Computed values

HSE06 on r2SCAN geometries predicts that an O atom (bonded to 1 In, 2 Ga and 1 Zn; 3.79 Å from the defect) at interstitial H (charge -1; as H on metal; nearest metals In at 1.7 Å, In at 3.0 Å, Ga at 3.1 Å, Ga at 3.3 Å and Ga at 3.6 Å) in amorphous In-Ga-Zn oxide (In:Ga:Zn = 2:3:1) (remark: such values missed their lab check; a learned potential made the glass; usually not the lowest form at this charge) has a C_Q (e²qQ/h) of ¹⁷O of 2.83 MHz. r²SCAN gives an O atom (bonded to 1 Ga and 3 Zn; 3.06 Å from the defect) at interstitial H (charge -1; as H on metal; nearest metals Zn at 1.7 Å, Ga at 1.7 Å, Ga at 2.8 Å, Ga at 3.0 Å and Ga at 3.4 Å) in amorphous Ga-Zn oxide (Ga:Zn = 2:1) (remark: such values missed their lab check; a learned potential made the glass; usually not the lowest form at this charge) a C_Q (e²qQ/h) of ¹⁷O of 2.00 MHz and a quadrupolar asymmetry of 0.58. r²SCAN predicts that an O atom (bonded to 1 In and 2 Ga; 2.99 Å from the defect) at an O vacancy with one H 2.9 Å away (charge -1; as H on metal; the missing O was bonded to 4 Ga; the metals nearest to the vacant site are Ga at 1.4 Å, Ga at 1.5 Å, Ga at 2.4 Å, Ga at 3.5 Å and Ga at 3.8 Å) in amorphous In-Ga oxide (In:Ga = 1:5) (remark: such values missed their lab check; a learned potential made the glass; metals trap two of the electrons, and in HSE06 such forms are almost never as stable as charge +1) has a C_Q (e²qQ/h) of ¹⁷O of 6.10 MHz and a quadrupolar asymmetry of 0.44. HSE06 on r2SCAN geometries gives an O atom (bonded to 3 In; to 3 In and 1 Zn without the defect; 2.47 Å from the defect) at an O vacancy with one H 2.5 Å away (charge -1; as H on metal; the missing O was bonded to 4 In; the metals nearest to the vacant site are In at 1.9 Å, In at 2.0 Å, In at 2.5 Å, In at 2.7 Å and Ga at 3.6 Å) in a-InGaZnO4 at a low density of 5.53 g/cm³ (remark: such values missed their lab check; a learned potential made the glass; metals trap two of the electrons, and in HSE06 such forms are almost never as stable as charge +1; includes a lasting rearrangement of the glass) a C_Q (e²qQ/h) of ¹⁷O of -4.64 MHz.